DFT results

With r²SCAN+rVV10, we obtain for As2Mg2Se2Sr3 in No. 166 an incompressibility of 50 GPa. With r²SCAN, we obtain for Ge2NdY in No. 31 a ΔE_f of -0.96 eV/atom. With HSE06, we obtain for Mg5Mn2O8 in No. 71 (remark: the magnetic order is undecided) a largest atom-resolved magnetic moment of 4.20 Bohr magnetons, a μ_0M of 0.00 T and an energy of the lowest non-ferromagnetic order relative to the ferromagnetic state of -11 meV per magnetic atom. With GGA-PBEsol, we obtain for C5Hf2WZr2 in No. 194 an incompressibility of 272 GPa. With r²SCAN, we obtain for ordered MgSe0.5S0.5 in No. 62 a mass density of 2.70 g/cc, a decomposition energy ΔE_d (compound minus competing phases) of 50 meV per atom and a cohesive energy of 3.75 eV/atom. With r²SCAN+rVV10, we obtain for CuIn6Rh5 in No. 59 a volume per atom of 16.3 Å³ per atom. With GGA-PBEsol, we obtain for O6SnTi2 in No. 162 a calculated VBM–CBM gap of 1.90 eV. Calculations on CrB-type ScSi with GGA-PBEsol yield a magnetic moment of 0.00 μ_B/atom. With r²SCAN, we obtain for N6Ti3W2 in No. 166 a volume per atom of 10.4 Å³ per atom. Calculations on Mo3Se3Tl in No. 176 with r²SCAN yield a shear modulus of 21 GPa and an elastic modulus of 53 GPa. With r²SCAN+U+rVV10, we obtain for MoNi2O15V4 in No. 2 (remark: the magnetic order is undecided) a magnetic moment of 0.00 μ_B/atom. Calculations on AlCu8Se43Ta21 in No. 143 with r²SCAN+D4 yield a ΔE_f of -0.79 eV/atom.